Relaxed structures from a DFT study of the ligand transfer F* + AlCl3 → Cl* + AlFCl2, which hands Cl to a top Si atom (originally bonded to 3 O and 1 F) on amorphous SiO2 with 4.1 F per nm²

They can include metastable forms and reference structures, such as a clean host or a free molecule. Learned potentials proposed many of the starting structures, and made any amorphous part.

A slab (AlCl3F6H6O54Si29), relaxed in r2SCAN+rVV10 with the first 43 atoms held:
99
Lattice="12.0481 0 0 -0.1842 12.0409 0 0 0 27.5" pbc="T T F"
H 6.495 8.504 6
H 1.397 2.37 6.221
H 5.891 4.253 6.189
H 11.44 11.547 6.235
O 0.269 11.591 6.618
O 0.771 2.226 6.933
O 8.161 3.645 7.092
H 10.633 4.226 7.212
Si 6.606 3.958 7.436
Si 6.571 8.685 7.449
Si 0.771 0.764 7.654
O 7.192 10.182 7.743
H 2.94 4.14 7.884
Si 9.444 3.98 8.027
O 5.941 2.668 8.148
O 7.549 7.546 8.092
O 5.076 8.57 8.086
O 2.237 0.405 8.21
O 6.488 5.182 8.481
O 9.145 0.083 8.704
O 11.695 0.874 8.784
O 9.067 5.368 8.81
O 3.884 10.753 8.875
O 9.703 2.679 8.951
Si 7.654 6.183 8.968
Si 7.948 10.878 9
Si 3.326 0.06 9.347
Si 10.2 1.178 9.301
Si 2.994 4.342 9.335
Si 4.285 9.267 9.312
Si 5.335 2.545 9.649
O 8.806 9.659 9.647
O 4.435 1.199 9.654
O 2.707 5.875 9.705
O 2.968 8.441 9.835
O 4.384 3.811 9.963
O 1.833 3.47 10.075
O 6.863 11.426 10.101
O 7.36 6.45 10.524
O 5.329 9.28 10.562
Si 2.962 7.071 10.73
O 2.308 11.819 10.685
O 6.532 2.605 10.753
O 10.3 1.099 10.918
Si 9.237 9.622 11.228
O 11.582 3.336 11.372
O 4.431 6.925 11.389
Si 1.147 3.296 11.52
O 8.936 3.236 11.631
O 9.22 8.064 11.61
O 10.68 10.25 11.597
Si 7.016 11.512 11.712
Si 10.337 2.442 11.848
O 1.719 7.106 11.764
Si 7.982 7.06 11.888
Si 5.259 8.247 11.859
Si 7.549 2.479 11.971
O 7.84 0.89 12.121
O 1.627 1.891 12.135
O 8.09 10.371 12.108
Si 2.111 0.349 12.161
O 1.538 4.559 12.456
O 6.697 7.854 12.483
O 5.611 11.349 12.486
O 11.424 6.127 12.659
O 0.691 11.507 12.735
Si 0.995 6.048 12.756
O 8.688 6.011 12.896
O 4.353 8.851 13.047
Si 11.346 10.739 13.006
O 3.429 0.299 13.102
O 10.459 2.069 13.406
O 7.025 2.952 13.422
Si 10.13 6.081 13.646
Si 4.671 11.883 13.711
O 10.249 11.581 13.849
O 11.666 9.421 13.903
O 1.441 6.468 14.249
O 5.674 0.991 14.487
Si 9.96 0.958 14.467
F 10.222 4.764 14.498
Si 4.252 9.13 14.626
Si 6.985 1.917 14.68
Cl 4.505 5.336 14.707
O 10.204 7.346 14.651
O 8.373 1.071 14.789
O 4.379 10.72 14.799
O 2.835 8.588 15.191
Si 11.109 8.577 15.161
Si 1.735 7.468 15.443
F 5.402 8.432 15.427
F 10.724 1.188 15.815
Cl 1.741 3.476 15.93
F 6.798 2.737 15.997
O 0.362 8.07 16.002
F 10.241 9.462 16.113
Al 3.323 4.779 16.37
F 2.345 6.477 16.601
Cl 4.258 4.649 18.22

A slab (AlCl3F6H6O54Si29), relaxed in r2SCAN+rVV10 with the first 43 atoms held:
99
Lattice="12.0481 0 0 -0.1842 12.0409 0 0 0 27.5" pbc="T T F"
H 6.495 8.504 6
H 1.397 2.37 6.221
H 5.891 4.253 6.189
H 11.44 11.547 6.235
O 0.269 11.591 6.618
O 0.771 2.226 6.933
O 8.161 3.645 7.092
H 10.633 4.226 7.212
Si 6.606 3.958 7.436
Si 6.571 8.685 7.449
Si 0.771 0.764 7.654
O 7.192 10.182 7.743
H 2.94 4.14 7.884
Si 9.444 3.98 8.027
O 5.941 2.668 8.148
O 7.549 7.546 8.092
O 5.076 8.57 8.086
O 2.237 0.405 8.21
O 6.488 5.182 8.481
O 9.145 0.083 8.704
O 11.695 0.874 8.784
O 9.067 5.368 8.81
O 3.884 10.753 8.875
O 9.703 2.679 8.951
Si 7.654 6.183 8.968
Si 7.948 10.878 9
Si 3.326 0.06 9.347
Si 10.2 1.178 9.301
Si 2.994 4.342 9.335
Si 4.285 9.267 9.312
Si 5.335 2.545 9.649
O 8.806 9.659 9.647
O 4.435 1.199 9.654
O 2.707 5.875 9.705
O 2.968 8.441 9.835
O 4.384 3.811 9.963
O 1.833 3.47 10.075
O 6.863 11.426 10.101
O 7.36 6.45 10.524
O 5.329 9.28 10.562
Si 2.962 7.071 10.73
O 2.308 11.819 10.685
O 6.532 2.605 10.753
O 10.299 1.099 10.918
Si 9.237 9.622 11.228
O 11.582 3.337 11.369
O 4.432 6.926 11.387
Si 1.146 3.296 11.519
O 8.936 3.235 11.629
O 9.22 8.065 11.611
O 10.68 10.251 11.596
Si 7.016 11.512 11.712
Si 10.337 2.442 11.846
O 1.722 7.104 11.768
Si 7.982 7.06 11.888
Si 5.259 8.247 11.859
Si 7.549 2.48 11.971
O 7.841 0.891 12.122
O 1.623 1.89 12.134
O 8.09 10.372 12.108
Si 2.111 0.349 12.161
O 1.536 4.557 12.46
O 6.697 7.854 12.483
O 5.61 11.349 12.484
O 11.421 6.126 12.653
O 0.693 11.504 12.736
Si 0.993 6.047 12.758
O 8.687 6.009 12.894
O 4.354 8.853 13.047
Si 11.346 10.739 13.005
O 3.43 0.302 13.101
O 10.461 2.071 13.405
O 7.027 2.954 13.422
Si 10.129 6.079 13.642
Si 4.672 11.885 13.709
O 10.25 11.584 13.847
O 11.661 9.42 13.902
O 1.425 6.466 14.255
O 5.678 0.991 14.485
Si 9.962 0.96 14.466
F 10.223 4.761 14.493
O 10.202 7.343 14.648
Si 4.24 9.134 14.624
Si 6.986 1.919 14.679
Cl 4.495 5.346 14.69
O 8.376 1.074 14.789
O 4.379 10.723 14.798
O 2.811 8.606 15.168
Si 11.1 8.577 15.158
Si 1.722 7.478 15.439
F 5.372 8.426 15.442
F 10.728 1.189 15.813
F 6.797 2.738 15.996
Cl 1.778 3.492 16.016
O 0.35 8.074 16.006
F 10.225 9.463 16.104
Al 3.352 4.822 16.393
F 2.353 6.505 16.6
Cl 4.326 4.767 18.227

A slab (AlCl3F6H6O54Si29), relaxed in r2SCAN+rVV10 with the first 43 atoms held:
99
Lattice="12.0481 0 0 -0.1842 12.0409 0 0 0 27.5" pbc="T T F"
H 6.495 8.504 6
H 1.397 2.37 6.221
H 5.891 4.253 6.189
H 11.44 11.547 6.235
O 0.269 11.591 6.618
O 0.771 2.226 6.933
O 8.161 3.645 7.092
H 10.633 4.226 7.212
Si 6.606 3.958 7.436
Si 6.571 8.685 7.449
Si 0.771 0.764 7.654
O 7.192 10.182 7.743
H 2.94 4.14 7.884
Si 9.444 3.98 8.027
O 5.941 2.668 8.148
O 7.549 7.546 8.092
O 5.076 8.57 8.086
O 2.237 0.405 8.21
O 6.488 5.182 8.481
O 9.145 0.083 8.704
O 11.695 0.874 8.784
O 9.067 5.368 8.81
O 3.884 10.753 8.875
O 9.703 2.679 8.951
Si 7.654 6.183 8.968
Si 7.948 10.878 9
Si 3.326 0.06 9.347
Si 10.2 1.178 9.301
Si 2.994 4.342 9.335
Si 4.285 9.267 9.312
Si 5.335 2.545 9.649
O 8.806 9.659 9.647
O 4.435 1.199 9.654
O 2.707 5.875 9.705
O 2.968 8.441 9.835
O 4.384 3.811 9.963
O 1.833 3.47 10.075
O 6.863 11.426 10.101
O 7.36 6.45 10.524
O 5.329 9.28 10.562
Si 2.962 7.071 10.73
O 2.308 11.819 10.685
O 6.532 2.605 10.753
O 10.304 1.104 10.918
Si 9.238 9.624 11.226
O 11.589 3.34 11.386
O 4.431 6.924 11.394
Si 1.155 3.296 11.524
O 8.938 3.234 11.633
O 9.224 8.067 11.608
O 10.679 10.259 11.585
Si 7.017 11.51 11.712
O 1.717 7.099 11.761
Si 10.341 2.443 11.853
Si 7.988 7.061 11.886
Si 5.259 8.249 11.86
Si 7.55 2.477 11.971
O 7.842 0.888 12.119
O 1.642 1.891 12.138
O 8.09 10.369 12.108
Si 2.115 0.346 12.164
O 1.561 4.555 12.459
O 6.697 7.85 12.483
O 5.611 11.344 12.485
O 11.459 6.128 12.743
O 0.69 11.51 12.732
Si 1.032 6.044 12.787
O 8.702 6.008 12.885
O 4.343 8.844 13.049
Si 11.343 10.743 12.997
O 3.429 0.28 13.114
O 10.462 2.072 13.411
O 7.019 2.948 13.42
Si 10.124 6.087 13.675
Si 4.677 11.875 13.717
O 10.247 11.584 13.841
O 11.656 9.419 13.884
O 1.581 6.458 14.248
O 5.678 0.986 14.487
Si 9.962 0.957 14.469
F 10.18 4.778 14.539
Si 4.26 9.121 14.631
Si 6.988 1.913 14.682
O 10.158 7.374 14.652
O 8.374 1.065 14.782
O 4.407 10.707 14.809
Si 11.098 8.584 15.147
O 2.861 8.582 15.235
F 5.417 8.376 15.384
Si 1.755 7.458 15.467
F 10.722 1.175 15.819
Cl 1.342 3.641 15.868
F 6.813 2.738 15.995
O 0.352 8.046 15.955
F 10.265 9.486 16.113
F 2.299 6.522 16.685
Al 2.141 4.721 17.49
Cl 4.155 4.393 17.908
Cl 0.81 5.212 19.017

A slab (AlCl3F6H6O54Si29), relaxed in r2SCAN+rVV10 with the first 43 atoms held:
99
Lattice="12.0481 0 0 -0.1842 12.0409 0 0 0 27.5" pbc="T T F"
H 6.495 8.504 6
H 1.397 2.37 6.221
H 5.891 4.253 6.189
H 11.44 11.547 6.235
O 0.269 11.591 6.618
O 0.771 2.226 6.933
O 8.161 3.645 7.092
H 10.633 4.226 7.212
Si 6.606 3.958 7.436
Si 6.571 8.685 7.449
Si 0.771 0.764 7.654
O 7.192 10.182 7.743
H 2.94 4.14 7.884
Si 9.444 3.98 8.027
O 5.941 2.668 8.148
O 7.549 7.546 8.092
O 5.076 8.57 8.086
O 2.237 0.405 8.21
O 6.488 5.182 8.481
O 9.145 0.083 8.704
O 11.695 0.874 8.784
O 9.067 5.368 8.81
O 3.884 10.753 8.875
O 9.703 2.679 8.951
Si 7.654 6.183 8.968
Si 7.948 10.878 9
Si 3.326 0.06 9.347
Si 10.2 1.178 9.301
Si 2.994 4.342 9.335
Si 4.285 9.267 9.312
Si 5.335 2.545 9.649
O 8.806 9.659 9.647
O 4.435 1.199 9.654
O 2.707 5.875 9.705
O 2.968 8.441 9.835
O 4.384 3.811 9.963
O 1.833 3.47 10.075
O 6.863 11.426 10.101
O 7.36 6.45 10.524
O 5.329 9.28 10.562
Si 2.962 7.071 10.73
O 2.308 11.819 10.685
O 6.532 2.605 10.753
O 10.305 1.114 10.919
Si 9.239 9.623 11.223
O 11.589 3.361 11.393
O 4.441 6.921 11.378
Si 1.16 3.305 11.529
O 8.932 3.242 11.631
O 9.225 8.068 11.61
O 10.677 10.275 11.554
Si 7.016 11.507 11.711
Si 10.341 2.463 11.833
O 1.751 7.088 11.803
Si 7.991 7.058 11.887
Si 5.261 8.245 11.856
Si 7.55 2.476 11.968
O 7.853 0.887 12.128
O 1.623 1.884 12.116
O 8.092 10.371 12.108
Si 2.107 0.345 12.161
O 1.566 4.548 12.479
O 6.7 7.846 12.483
O 5.613 11.36 12.483
O 11.47 6.127 12.738
O 0.681 11.503 12.711
Si 1.047 6.044 12.835
O 8.71 5.997 12.872
O 4.346 8.864 13.024
Si 11.358 10.707 12.976
O 3.426 0.289 13.102
O 10.439 2.069 13.401
O 7.027 2.94 13.426
Si 10.133 6.085 13.667
Si 4.662 11.867 13.713
O 11.613 9.358 13.815
O 10.229 11.554 13.809
O 1.534 6.402 14.324
Si 9.9 0.912 14.364
O 5.665 0.98 14.493
F 10.19 4.758 14.514
Si 4.172 9.121 14.605
Si 6.965 1.906 14.681
O 10.139 7.353 14.66
O 8.366 1.053 14.809
O 4.395 10.703 14.8
O 2.722 8.646 15.091
Si 11.088 8.579 15.13
F 5.272 8.336 15.405
Cl 1.479 2.39 15.454
Si 1.747 7.439 15.546
F 0.473 11.402 15.689
F 10.72 1.138 15.777
F 6.812 2.726 16
O 0.31 8.047 15.96
F 10.212 9.508 16.039
Al 0.45 0.837 16.42
Cl 2.541 6.458 17.108
Cl 0.204 0.876 18.479
